Calculated properties

Crystal & Space group & Case & Theory & Remark & Defect formation enthalpy ΔH$_f$ [eV] \\
\hline
Ge2 Ru1 Zr2 & P4/mbm & neutral native Ru interstitial, 30-atom cell, from the pure elements & PBEsol & - & 1.42 \\
Fe8Co7Ni & I4/mmm & neutral Ni-on-Co antisite (site 3 of 4), 32-atom cell, from the pure elements & r2SCAN & - & 0.58 \\
Hf6TiC7 & R-3m & neutral C vacancy (site 1 of 4), 42-atom cell, from the pure elements & HSE06 & doubtful: it includes the strain energy of another functional's geometry & 0.54 \\
Rh3 Sn7 & Im-3m & neutral Rh monovacancy, 40-atom cell, Sn-rich & PBEsol & - & 0.89 \\
CoNi3Ge4 & Pm & neutral Ni vacancy (site 1 of 3), 32-atom cell, from the pure elements & r2SCAN & - & 1.27 \\
ordered PbS$_{0.625}$Se$_{0.375}$ & P-1 & neutral S monovacancy (site 1 of 3), 32-atom cell, from the pure elements & r2SCAN & doubtful & 2.50 \\
Mo2 Ta1 V1 W4 & P-4m2 & neutral Ta-on-vanadium antisite, 32-atom cell, from the pure elements & r2SCAN & - & -0.06 \\
Mg2 N1 Sn1 Y1 & P4/mmm & neutral Sn-on-Mg antisite, 30-atom cell, from the pure elements & BEEF-vdW & doubtful: it includes the strain energy of another functional's geometry & 2.19 \\
Hg2Zn5Se2Te5 & P1 & neutral Zn vacancy (site 5 of 5), 28-atom cell, from the pure elements & AM05 & doubtful: it includes the strain energy of another functional's geometry & 2.19 \\
Co3 In7 & Im-3m & neutral In monovacancy (4-fold site), 40-atom cell, In-rich & PET-OMat-S (machine-learned potential) & - & 1.99 \\
ordered Sn$_{0.0625}$Ge$_{0.6875}$Si$_{0.25}$ & P1 & neutral Ge monovacancy (site 4 of 11), 32-atom cell, from the pure elements & HSE06 & doubtful: it includes the strain energy of another functional's geometry & 3.12 \\
ordered In$_{0.4}$Al$_{0.6}$N & C2 & neutral N monovacancy (next to 3 Al and 1 In), 30-atom cell, from the pure elements & r2SCAN & - & 4.79 \\
Au3 Ca4 Rh1 & R-3m & neutral Au monovacancy (8-fold site), 32-atom cell, from the pure elements & r2SCAN+SOC & doubtful & 1.18 \\
BaIrPtO6 & P312 & neutral Ba interstitial, 27-atom cell, from the pure elements & BLYP & doubtful: it includes the strain energy of another functional's geometry & -3.00 \\
MgCuAs & P3m1 & neutral As vacancy (next to 6 Cu and 1 Mg), 54-atom cell, from the pure elements & TM & doubtful: it includes the strain energy of another functional's geometry & 2.17 \\
ordered Hg$_{0.5}$Zn$_{0.5}$S$_{0.5}$Te$_{0.5}$ & I2$_1$2$_1$2$_1$ & neutral Hg monovacancy, 32-atom cell, from the pure elements & GAM & doubtful: it includes the strain energy of another functional's geometry & 0.40 \\
Mo5 W7 & Cmmm & neutral W monovacancy (site 1 of 3), 24-atom cell, Mo-rich & PBEsol & - & 3.52 \\
Hf2Pd3Ag & P4mm & neutral Ag vacancy, 24-atom cell, from the pure elements & LDA & doubtful: it includes the strain energy of another functional's geometry & 2.09 \\
Mg1 O3 Zn2 & Pmn2$_1$ & neutral Mg monovacancy, 48-atom cell, from the pure elements & r2SCAN & - & 8.82 \\
C1 N4 Nb1 Zr4 & R-3m & neutral Zr monovacancy (next to 6 N), 30-atom cell, from the pure elements & HSE06 & doubtful: it includes the strain energy of another functional's geometry & 2.86 \\
In1 Mg2 O6 V1 & R3 & neutral vanadium monovacancy, 40-atom cell, from the pure elements & r2SCAN & - & 15.43 \\
Ga6 Ni5 & C2/m & neutral O interstitial, 33-atom cell, Ni-rich & LDA & doubtful: it includes the strain energy of another functional's geometry & -0.22 \\
WVS2Se2 & P3m1 & neutral S vacancy (site 3 of 4), 36-atom cell, from the pure elements & r2SCAN+D3(BJ) & - & 1.90 \\
MgCu2SiS2Se2 & C2 & neutral Si-on-Mg antisite, 32-atom cell, from the pure elements & PBEsol & - & 3.53 \\
Hf3Se4Te2 & C2/m & neutral Se interstitial, 27-atom cell, from the pure elements & MACE-MPA-0+D3(BJ) (machine-learned potential) & - & 1.21 \\
La5 Si2 Te1 & Fmmm & neutral La monovacancy (3-fold site), 32-atom cell, from the pure elements & r2SCAN & doubtful: this method may have relaxed the cell to another structure than the given one & 1.45 \\
S2 Te1 Zn3 & Imm2 & neutral S-on-Te antisite, 30-atom cell, from the pure elements & r2SCAN & - & -0.88 \\
Ga2 Ge1 O6 Zn1 & P-3m1 & neutral Ge-on-Ga antisite, 40-atom cell, from the pure elements & PBEsol & - & 1.45 \\
AuHf & P4/nmm & neutral O interstitial, 32-atom cell, from the pure elements & vdW-DF-cx & doubtful: it includes the strain energy of another functional's geometry & -5.09 \\
Rh3 Zn1 & P6$_3$/mmc & neutral C interstitial, 24-atom cell, Rh-rich & HSE06 & doubtful: it includes the strain energy of another functional's geometry & 0.07 \\
Hf6PtSn & Pm-3 & neutral Pt vacancy, 32-atom cell, from the pure elements & MACE-MPA-0 (machine-learned potential) & - & 4.75 \\
ordered Ga$_{0.5}$Al$_{0.5}$Sb & C222 & neutral Sb monovacancy (site 1 of 2), 24-atom cell, from the pure elements & r2SCAN+D3(BJ) & - & 3.57 \\